| compound | symmetry | theory | result |
|---|---|---|---|
| HfSnGe2O7 | C2 | r2SCAN meta-GGA | Hf 5d orbital occupancy per atom 1.7; DOS-weighted average of E − E$_{VBM}$ over occupied Hf 5d states -4.65 eV; Sn 5s orbital occupancy per atom 1.8; DOS-weighted average of E − E$_{VBM}$ over occupied Sn 5s states -3.44 eV; Sn 5p orbital occupancy per atom 0.9; DOS-weighted average of E − E$_{VBM}$ over occupied Sn 5p states -4.11 eV |
| alumohydrocalcite (CaAl$_{2}$(CO$_{3}$)$_{2}$(OH)$_{4}$·4H$_{2}$O) | - | r2SCAN+rVV10 | O 2p orbital occupancy per atom 5.0; DOS-weighted average of E − E$_{VBM}$ over occupied O 2p states -3.32 eV |
| SrLa2Sn2 | P4/mbm | r2SCAN meta-GGA | La 5d orbital occupancy per atom 2.2; band center ε_5d − E$_{F}$ of occupied La states -1.37 eV; La 4f orbital occupancy per atom 0.1; band center ε_4f − E$_{F}$ of occupied La states -1.10 eV; Sn 5s orbital occupancy per atom 1.4; band center ε_5s − E$_{F}$ of occupied Sn states -7.14 eV |
| RuMnNb$_{6}$ | No. 139 | r2SCAN meta-GGA | Nb 4d orbital occupancy per atom 4.2; band center ε_4d − E$_{F}$ of occupied Nb states -2.02 eV; Mn 3d orbital occupancy per atom 5.7; band center ε_3d − E$_{F}$ of occupied Mn states -2.25 eV; Ru 4d orbital occupancy per atom 7.2; band center ε_4d − E$_{F}$ of occupied Ru states -2.88 eV |
| AlGa$_{3}$Pd$_{4}$La$_{2}$ | No. 115 | r2SCAN meta-GGA | Ga 4s orbital occupancy per atom 1.2; band center ε_4s − E$_{F}$ of occupied Ga states -6.61 eV; Ga 4p orbital occupancy per atom 2.1; band center ε_4p − E$_{F}$ of occupied Ga states -2.64 eV; Al 3p orbital occupancy per atom 2.0; band center ε_3p − E$_{F}$ of occupied Al states -2.74 eV |
| LiFePO4 | Cmcm | r2SCAN+U | Fe 3d orbital occupancy per atom 6.2; DOS-weighted average of E − E$_{VBM}$ over occupied Fe 3d states -3.29 eV; P 3p orbital occupancy per atom 1.1; DOS-weighted average of E − E$_{VBM}$ over occupied P 3p states -6.92 eV; O 2p orbital occupancy per atom 5.1; DOS-weighted average of E − E$_{VBM}$ over occupied O 2p states -4.65 eV |
| C$_{10}$H$_{6}$N$_{2}$O$_{4}$S$_{2}$ | No. 14 | r2SCAN+rVV10 | N 2p orbital occupancy per atom 2.9; DOS-weighted average of E − E$_{VBM}$ over occupied N 2p states -5.39 eV; S 3p orbital occupancy per atom 3.7; DOS-weighted average of E − E$_{VBM}$ over occupied S 3p states -4.26 eV |
| Co6AgP4 | P-6m2 | r2SCAN meta-GGA | Co 3d orbital occupancy per atom 8.0; band center ε_3d − E$_{F}$ of occupied Co states -2.31 eV; Ag 4d orbital occupancy per atom 9.7; band center ε_4d − E$_{F}$ of occupied Ag states -5.49 eV; P 3p orbital occupancy per atom 3.7; band center ε_3p − E$_{F}$ of occupied P states -5.69 eV |
| TiHfN$_{2}$ | No. 194 | r2SCAN meta-GGA | Hf 5d orbital occupancy per atom 2.3; band center ε_5d − E$_{F}$ of occupied Hf states -5.48 eV; Ti 3d orbital occupancy per atom 2.6; band center ε_3d − E$_{F}$ of occupied Ti states -3.13 eV; N 2p orbital occupancy per atom 4.1; band center ε_2p − E$_{F}$ of occupied N states -5.56 eV |
| PtRhVNb | No. 47 | r2SCAN meta-GGA | Nb 4d orbital occupancy per atom 4.2; band center ε_4d − E$_{F}$ of occupied Nb states -2.87 eV; V 3d orbital occupancy per atom 3.8; band center ε_3d − E$_{F}$ of occupied V states -1.83 eV; Rh 4d orbital occupancy per atom 8.2; band center ε_4d − E$_{F}$ of occupied Rh states -3.12 eV |
| NiNa$_{2}$SeS | No. 36 | r2SCAN meta-GGA | Ni 3d orbital occupancy per atom 8.8; DOS-weighted average of E − E$_{VBM}$ over occupied Ni 3d states -1.36 eV; Se 4p orbital occupancy per atom 4.9; DOS-weighted average of E − E$_{VBM}$ over occupied Se 4p states -2.96 eV; S 3p orbital occupancy per atom 5.0; DOS-weighted average of E − E$_{VBM}$ over occupied S 3p states -3.07 eV |
| Ga$_{8}$Pd$_{2}$Ni$_{3}$ | No. 65 | r2SCAN meta-GGA | Ni 3d orbital occupancy per atom 8.9; band center ε_3d − E$_{F}$ of occupied Ni states -2.34 eV; Pd 4d orbital occupancy per atom 9.2; band center ε_4d − E$_{F}$ of occupied Pd states -4.06 eV; Ga 4s orbital occupancy per atom 1.1; band center ε_4s − E$_{F}$ of occupied Ga states -7.11 eV |
| C15H18ClNO2 | P21 | r2SCAN+rVV10 | N 2p orbital occupancy per atom 3.2; DOS-weighted average of E − E$_{VBM}$ over occupied N 2p states -6.66 eV; Cl 3p orbital occupancy per atom 5.1; DOS-weighted average of E − E$_{VBM}$ over occupied Cl 3p states -3.38 eV |
| Fr2TcCl6 | Fm-3m | r2SCAN+rVV10 | Tc 4d orbital occupancy per atom 5.1; DOS-weighted average of E − E$_{VBM}$ over occupied Tc 4d states -2.68 eV; Cl 3p orbital occupancy per atom 5.5; DOS-weighted average of E − E$_{VBM}$ over occupied Cl 3p states -1.91 eV |
| SnGa$_{2}$Mg$_{2}$ | No. 127 | r2SCAN meta-GGA | Sn 5p orbital occupancy per atom 2.7; band center ε_5p − E$_{F}$ of occupied Sn states -3.22 eV |
| Cs2Rb3IrO6 | C2/m | r2SCAN meta-GGA | Cs 5p orbital occupancy per atom 5.9; band center ε_5p − E$_{F}$ of occupied Cs states -8.39 eV; Rb 4p orbital occupancy per atom 5.9; band center ε_4p − E$_{F}$ of occupied Rb states -11.29 eV; Ir 5d orbital occupancy per atom 5.9; band center ε_5d − E$_{F}$ of occupied Ir states -5.49 eV |
| CuSc₂B₄O₁₀ | #14 | r2SCAN+U | O 2p orbital occupancy per atom 4.9; DOS-weighted average of E − E$_{VBM}$ over occupied O 2p states -3.54 eV |
| GaCu$_{8}$ | No. 139 | r2SCAN meta-GGA | Cu 3d orbital occupancy per atom 9.8; band center ε_3d − E$_{F}$ of occupied Cu states -3.18 eV; Ga 4s orbital occupancy per atom 1.4; band center ε_4s − E$_{F}$ of occupied Ga states -7.20 eV; Ga 4p orbital occupancy per atom 2.9; band center ε_4p − E$_{F}$ of occupied Ga states -4.24 eV |
| In$_{5}$Ir | No. 51 | r2SCAN meta-GGA | Ir 5d orbital occupancy per atom 8.2; band center ε_5d − E$_{F}$ of occupied Ir states -2.73 eV; In 5s orbital occupancy per atom 1.1; band center ε_5s − E$_{F}$ of occupied In states -5.34 eV; In 5p orbital occupancy per atom 1.9; band center ε_5p − E$_{F}$ of occupied In states -3.64 eV |
| C$_{13}$H$_{12}$N$_{2}$O$_{2}$ | No. 9 | r2SCAN+rVV10 | N 2p orbital occupancy per atom 3.3; DOS-weighted average of E − E$_{VBM}$ over occupied N 2p states -4.58 eV |
| Y2MgRh2 | C2/c | r2SCAN meta-GGA | Y 4d orbital occupancy per atom 2.0; band center ε_4d − E$_{F}$ of occupied Y states -2.20 eV; Rh 4d orbital occupancy per atom 8.6; band center ε_4d − E$_{F}$ of occupied Rh states -2.35 eV |
| In$_{3}$HfMg$_{2}$ | No. 65 | r2SCAN meta-GGA | Hf 5d orbital occupancy per atom 3.4; band center ε_5d − E$_{F}$ of occupied Hf states -1.88 eV; In 5s orbital occupancy per atom 1.2; band center ε_5s − E$_{F}$ of occupied In states -6.02 eV; In 5p orbital occupancy per atom 2.6; band center ε_5p − E$_{F}$ of occupied In states -3.18 eV |
| Sr$_{6}$FeC$_{2}$N$_{7}$ | No. 18 | r2SCAN meta-GGA | Fe 3d orbital occupancy per atom 6.5; DOS-weighted average of E − E$_{VBM}$ over occupied Fe 3d states -2.05 eV; C 2p orbital occupancy per atom 2.0; DOS-weighted average of E − E$_{VBM}$ over occupied C 2p states -7.27 eV; N 2p orbital occupancy per atom 4.4; DOS-weighted average of E − E$_{VBM}$ over occupied N 2p states -3.56 eV |
| Ga$_{4}$AuY$_{5}$ | No. 123 | r2SCAN meta-GGA | Y 4d orbital occupancy per atom 2.1; band center ε_4d − E$_{F}$ of occupied Y states -2.43 eV; Au 5d orbital occupancy per atom 9.6; band center ε_5d − E$_{F}$ of occupied Au states -5.11 eV; Ga 4s orbital occupancy per atom 1.2; band center ε_4s − E$_{F}$ of occupied Ga states -6.53 eV |